Simulation summary

At the RPBE on r2SCAN+rVV10 geometries level, a short-circuited TiN(111)/Hf₀.₅Zr₀.₅O₂(001)/TiN(111) capacitor with a polar Pca2_1 film and Ti-terminated electrodes (8 cation planes thick, ordered alloy, rock-salt TiN strained to fit the film, abrupt single-domain model, polarization counted from cubic fluorite, polarized from bottom to top, with one O vacancy between cation planes 4 and 5 from the bottom, on a site that is threefold in the bulk, one per 79 Å², neutral cell) (remark: not checked against measurements; the film became distorted at an interface) shows an uncorrected E_form per vacancy with μ set by O₂ at 0 K of 5.81 eV.